DFT results

formula  space group  system  method  remark  result
IrCoPbO6  P312  neutral Co interstitial, 27-atom cell  HSE06  doubtful: the cells may be in different spin or electronic states, so their differences needn't come from the stated change  electronic density of states near the Fermi level (within about 0.4 eV) 0.085 states/eV per atom
Cr5Ge3C  P6_3/mcm, #193  -  SCAN+rVV10  -  electronic density of states near the Fermi level (within about 0.4 eV) 0.652 states/eV per atom; near-E_F spin polarization 10.11 %; largest local magnetic moment (spin contribution) 2.067 μB
Sc4FeBi  C2/c  -  HSE06  -  electronic density of states near the Fermi level (within about 0.4 eV) 0.597 states/eV per atom
Zr3NiAuCuAl3  P3, #143  neutral aluminum vacancy, 27-atom host supercell  r²SCAN  -  electronic density of states near the Fermi level (within about 0.4 eV) 0.570 states/eV per atom
Mg5Rh4In  P4/mmm, #123  neutral magnesium vacancy (site 1 of 3), 40-atom host supercell  PBEsol  -  electronic density of states near the Fermi level (within about 0.4 eV) 0.702 states/eV per atom
GaB3N2P2  Cm, #8  -  r²SCAN+rVV10  -  electronic density of states near the Fermi level (within about 0.4 eV) 0.104 states/eV per atom
V4AuSiC2  P-6m2, #187  -  rMS-RPBEl  -  electronic density of states near the Fermi level (within about 0.4 eV) 0.679 states/eV per atom
Sc6HfTi3N8  Cm, #8  -  GAM  -  electronic density of states near the Fermi level (within about 0.4 eV) 0.386 states/eV per atom
Sc4GaTe2Se  P2/m, #10  neutral gallium-on-scandium antisite (next to 2 Ga, 1 Se and 3 Te), 32-atom host supercell  HSE06  -  electronic density of states near the Fermi level (within about 0.4 eV) 0.296 states/eV per atom
ScHf2ZrN4  P2/m, #10  -  MS0  -  electronic density of states near the Fermi level (within about 0.4 eV) 0.276 states/eV per atom
Ti2Ir2Co2ZnGa  P-4m2  Al substituting for Zn, 1 in 4  PBEsol  -  electronic density of states near the Fermi level (within about 0.4 eV) 0.467 states/eV per atom; near-E_F spin polarization 43.02 %; total spin magnetic moment of the cell 5.055 μB; largest local magnetic moment (spin contribution) 0.692 μB
NiCu3  C2/m  neutral O interstitial, 32-atom cell  v2-sregTM  doubtful: the average over energy may be far from the value at the Fermi level itself, and can even change the other way  electronic density of states near the Fermi level (within about 0.4 eV) 0.493 states/eV per atom